Computed values

Bi<sub>2</sub>SnAu<sub>3</sub> [Fmmm] by hybrid DFT (HSE06) => computed electronic band gap 0.00 eV
In<sub>2</sub>Nb<sub>5</sub> [C2/m], (001) facet, thickness t = 14.7 Å by hybrid DFT (HSE06) => computed electronic band gap 0.00 eV
Pb<sub>8</sub>Te, slab cut parallel to the (001) plane, approximately 10 Å thick by DFT (r2SCAN) => computed electronic band gap 0.00 eV
ReSTe [P-1], isolated sheet, layer number N = 1 by HSE06+D3 => computed electronic band gap 1.68 eV
Mg4Pd5Cu [P4/mmm], (110) surface, 8.9 Å film by HSE12 => computed electronic band gap 0.00 eV
Pd<sub>4</sub>RhFe<sub>4</sub> [I4/mmm] by DFT (r2SCAN) => computed electronic band gap 0.00 eV
ordered Cd<sub>0.5</sub>Zn<sub>0.5</sub>S [Pmn2<sub>1</sub>], (100) facet, thickness t = 3.9 Å by hybrid DFT (HSE06) => computed electronic band gap 3.69 eV
Sn<sub>6</sub>MgBa<sub>2</sub> [P-3m1], (10-10) facet, thickness t = 12.0 Å by MVS => computed electronic band gap 0.00 eV
AuInAg<sub>6</sub> [Pmm2] by DFT (r2SCAN) => computed electronic band gap 0.00 eV
HfGeO4 [I41/amd] by HSE06@PBE => computed electronic band gap 6.18 eV
CuNiZr<sub>4</sub> [I422], (100) facet, thickness t = 13.1 Å by hybrid DFT (HSE06) => computed electronic band gap 0.00 eV
Ge<sub>6</sub>SiC [R3m], (11-20) facet, thickness t = 7.6 Å by HISS => computed electronic band gap 0.65 eV
PtRhMnMg [F-43m], (110) facet, thickness t = 8.6 Å by hybrid DFT (HSE06) => computed electronic band gap 0.00 eV
Al<sub>6</sub>Sc<sub>2</sub>Y [P6/mmm], (10-10) facet, thickness t = 6.7 Å by hybrid DFT (HSE06) => computed electronic band gap 0.00 eV
Sc<sub>6</sub>GeS<sub>5</sub> [C2/m], (010) facet, thickness t = 11.0 Å by hybrid DFT (HSE06) => computed electronic band gap 0.00 eV
Cs2HgF4 [I4/mmm], (001) surface, 21.4 Å film by hybrid DFT (HSE06) => computed electronic band gap 3.83 eV
PdIrNb<sub>2</sub> [P4/mmm], (110) facet, thickness t = 7.9 Å by DFT (LDA) => computed electronic band gap 0.00 eV
Nb2CSe2 [R-3m], sheet, 2 layers by DFT (LDA) => computed electronic band gap 0.00 eV
AuSrP [Immm] by optB88-vdW => computed electronic band gap 0.00 eV
Bi<sub>2</sub>AgO<sub>3</sub>F [P2<sub>1</sub>/m], (010) facet, thickness t = 8.9 Å by HSEsol+SOC => computed electronic band gap 2.83 eV
ordered Cu<sub>4</sub>Sn<sub>0.5</sub>Ge<sub>0.5</sub> [P422] by hybrid DFT (HSE06) => computed electronic band gap 0.00 eV
GaIrYLa [Amm2], (010) facet, thickness t = 6.2 Å by DFT-PBEsol => computed electronic band gap 0.00 eV
Al<sub>6</sub>Cu<sub>3</sub>Sr<sub>2</sub> [P-62m], (10-10) facet, thickness t = 20.1 Å by HSEsol+SOC => computed electronic band gap 0.00 eV
SnCs<sub>2</sub>Cl<sub>4</sub>Br<sub>2</sub> [I4/mmm], (100) facet, thickness t = 3.8 Å by DFT-PBEsol => computed electronic band gap 2.61 eV